Crystal & Symmetry & System & Method & Remark & Result \\
\hline
tetragonal Nb$_{5}$Se$_{4}$ & I4/m & neutral niobium vacancy (7-fold site), 27-atom supercell, Se-rich conditions & MACE-MPA-0 (machine-learned potential) & - & E$_{form}$ -0.3 eV \\
cubic FeRu(001) & Fd$\bar{3}$m & 7.3 Å slab & GGA-PBEsol & not the ground state & spin polarisation near the Fermi level -7.49 %; maximum site-projected spin moment 2.436 μB \\